Calculations on ScZrFeGe₂ (C2/m) with MACE-MPA-0 (machine-learned potential) yield an E_f of -0.68 eV atom⁻¹.